HSE06 + spin-orbit coupling predicts that electrons in Al(IO3)3 [P63] has a Seebeck coefficient (1e+18 cm⁻³ doping, 300 K) of -490 μV K⁻¹, a Seebeck coefficient (1e+19 cm⁻³ doping, 300 K) of -296 μV K⁻¹, a Seebeck coefficient (1e+20 cm⁻³ doping, 300 K) of -134 μV K⁻¹ and a Seebeck coefficient (1e+21 cm⁻³ doping, 300 K) of -51 μV K⁻¹.
HSE06 + spin-orbit coupling gives hole-type charge carriers in CdZnTeSe [R3m] a Seebeck coefficient (1e+18 cm⁻³ doping, 300 K) of 375 μV K⁻¹, a Seebeck coefficient (1e+19 cm⁻³ doping, 300 K) of 193 μV K⁻¹, a Seebeck coefficient (1e+20 cm⁻³ doping, 300 K) of 84 μV K⁻¹ and a Seebeck coefficient (1e+21 cm⁻³ doping, 300 K) of 28 μV K⁻¹.
r²SCAN + spin-orbit coupling gives electron carriers in Bi₂(SO₄)₃ (bismuth sulfate) [R3̄] a Seebeck coefficient (1e+18 cm⁻³ doping, 300 K) of -657 μV K⁻¹, a Seebeck coefficient (1e+19 cm⁻³ doping, 300 K) of -458 μV K⁻¹, a Seebeck coefficient (1e+20 cm⁻³ doping, 300 K) of -261 μV K⁻¹ and a Seebeck coefficient (1e+21 cm⁻³ doping, 300 K) of -63 μV K⁻¹.
r²SCAN + spin-orbit coupling predicts that electron carriers in strontium bismuth arsenide (Sr₃BiAs) [Pmmn] (remark: The undoped crystal's own electrons and holes change the coefficient by 10 μV/K or more up to 10¹⁸ per cm³ at 900 K, and the second set's often at heavier doping and lower temperature too. Those values hang on the gap, and on giving electrons and holes the same relaxation time. r2SCAN usually makes a gap too narrow. HSE06 gives these bands a gap of 0.89 eV) has a Seebeck coefficient (1e+18 cm⁻³ doping, 300 K) of -428 μV K⁻¹, a Seebeck coefficient (1e+19 cm⁻³ doping, 300 K) of -239 μV K⁻¹, a Seebeck coefficient (1e+20 cm⁻³ doping, 300 K) of -117 μV K⁻¹ and a Seebeck coefficient (1e+21 cm⁻³ doping, 300 K) of -78 μV K⁻¹.
r²SCAN + spin-orbit coupling gives electrons in β-PbO2 [P42/mnm] (remark: The undoped crystal's own electrons and holes change the coefficient by 10 μV/K or more up to 10²⁰ per cm³ at 300 K, up to 10²⁰ at 600 K and up to 10²⁰ at 900 K, and the second set's often at heavier doping and lower temperature too. Those values hang on the overlap, and on giving electrons and holes the same relaxation time. r2SCAN can close a real gap. HSE06 gives these bands a gap of 0.07 eV) a Seebeck coefficient (1e+18 cm⁻³ doping, 300 K) of -26 μV K⁻¹, a Seebeck coefficient (1e+19 cm⁻³ doping, 300 K) of -30 μV K⁻¹ and a Seebeck coefficient (1e+20 cm⁻³ doping, 300 K) of -48 μV K⁻¹.
HSE06 + spin-orbit coupling gives electrons in BaSr4S5 [Immm] a Seebeck coefficient (1e+18 cm⁻³ doping, 300 K) of -497 μV K⁻¹, a Seebeck coefficient (1e+19 cm⁻³ doping, 300 K) of -301 μV K⁻¹, a Seebeck coefficient (1e+20 cm⁻³ doping, 300 K) of -122 μV K⁻¹ and a Seebeck coefficient (1e+21 cm⁻³ doping, 300 K) of -33 μV K⁻¹.
HSE06 + spin-orbit coupling gives hole-type charge carriers in BiP₃O₉ (bismuth metaphosphate) [C222₁] a Seebeck coefficient (1e+18 cm⁻³ doping, 300 K) of 722 μV K⁻¹, a Seebeck coefficient (1e+19 cm⁻³ doping, 300 K) of 524 μV K⁻¹, a Seebeck coefficient (1e+20 cm⁻³ doping, 300 K) of 328 μV K⁻¹ and a Seebeck coefficient (1e+21 cm⁻³ doping, 300 K) of 141 μV K⁻¹.
HSE06 + spin-orbit coupling predicts that hole-type charge carriers in AgBiP₂S₆ [P1̄] has a Seebeck coefficient (1e+18 cm⁻³ doping, 300 K) of 616 μV K⁻¹, a Seebeck coefficient (1e+19 cm⁻³ doping, 300 K) of 417 μV K⁻¹, a Seebeck coefficient (1e+20 cm⁻³ doping, 300 K) of 220 μV K⁻¹ and a Seebeck coefficient (1e+21 cm⁻³ doping, 300 K) of 53 μV K⁻¹.